Computed values

Task: estimate the LAK on r2SCAN geometries result for an O atom (bonded to 1 In and 2 Ga; 3.65 Å from the defect) at interstitial H (charge -1; as H on metal; nearest metals In at 1.8 Å, In at 1.9 Å, In at 2.6 Å, Zn at 3.2 Å and In at 3.6 Å) in amorphous InGaZnO4 (cooled at 270 K/ps) (remark: such values missed their lab check; a learned potential made the glass; usually not the lowest form at this charge).
Answer: ¹⁷O C_Q 5.14 MHz

Task: estimate the r2SCAN+rVV10//rev-vdW-DF2 result for a (10$\bar{1}$2) slab of tantalum disilicide (space group P6$_{4}$22, No. 181) (outer planes as cut: TaSi/Ta/TaSi/Si at depths of 0.0/0.5/0.9/1.3 Å) (remark: not checked against measurements).
Answer: work function Φ 4.11 eV
Measurements on TaSi2 (P6222) find a work function of 4.71 eV (298 K).

Q: What does HSE06-D3(BJ)//r2SCAN+rVV10 give for the reaction Hf(NO3)4 → Hf(NO3)3* + NO3* on amorphous HfO$_{2}$ surface bearing 6.7 OH groups per nm² (1.19 nm² supercell) (remark: r2SCAN+rVV10 missed its lab check on barriers; a higher saddle may lie on the way; one patch of a glass that a learned potential made)?
A: The transition-state energy relative to the separated reactants is -2.28 eV.

Task: estimate the PBEsol ΔSCF on r2SCAN+rVV10 geometries result for a Cl atom (bonded to 3 Mo of the surface; one of 2 alike) of the adsorbed product of the step TiCl3* → TiCl2* + Cl* (earlier: TiCl4 dissociates at its bond to Cl) on adsorbate-free Mo (110) facet (θ = 0.89 nm⁻²) (remark: not checked against measurements; the product may have lower forms).
Answer: Cl 2p3/2 core-level shift (CLS) from Cl bound to Ti in gas-phase TiCl$_{4}$ after conversion to the vacuum scale by adding the adsorbate-free surface's work function -1.86 eV

Q: What does ωB97M-V//ωB97X-D3(BJ) give for the gas-phase dissociative ionization e⁻ + ZnCl2(NH3) → ZnCl2 + NH3⁺ + 2 e⁻ (remark: not checked against measurements)?
A: The thermodynamic threshold energy at 0 K is 10.96 eV.

Q: What does PBE0-D3(BJ)//ωB97X-D3(BJ) give for the gas-phase dissociative electron attachment e⁻ + Rh(CO)(PF3) → Rh(CO) + PF3⁻ (remark: not checked against measurements)?
A: The thermodynamic threshold energy at 0 K is 1.82 eV.

Task: estimate the r2SCAN+rVV10 result for the ligand transfer Cl* + H(Me2amd) → Me2amd* + HCl (Me2amd = N,N'-dimethylacetamidinate), which hands Me2amd to a top Mg atom (originally bonded to 5 Cl) on MgCl$_{2}$ surface with (10$\bar{1}$4) orientation (1.56 nm² surface cell) (remark: the saddle may be that of another motion).
Answer: change in zero-point energy from the adsorbed state to the transition state -0.17 eV and ZPE correction to the transition-state energy (vs. separated reactants) -0.11 eV

Q: What does r2SCAN meta-GGA give for an O atom (bonded to 3 Zn; to 4 Zn without the defect; 2.75 Å from the defect) at an O vacancy (charge +2; the missing O was bonded to 1 In, 1 Ga and 2 Zn; nearest metals Ga at 2.0 Å, Zn at 2.1 Å, Zn at 2.6 Å, In at 2.7 Å and Zn at 3.2 Å) in a-InGaZnO (In:Ga:Zn = 1:1:4) (remark: such values missed their lab check; a learned potential made the glass; includes a lasting rearrangement of the glass)?
A: The ¹⁷O C_Q is 2.06 MHz and the electric-field-gradient (EFG) asymmetry η is 0.75.